DFT results

Formula	Symmetry	Method	Volume [Å³ per atom]
Nb₃MoRu₂	P4/mmm, No. 123	DFT (PBEsol)	15.8
TiRh4Zn2Ga	P4/mmm	r2SCAN meta-GGA	13.6